Simulation summary

With r2SCAN, we obtain for Cu$_{3}$InS$_{4}$ in #31 an imaginary part of the dielectric constant due to interband transitions at 3 eV of 1.8 and an imaginary part of the dielectric constant due to interband transitions at 5 eV of 5.8.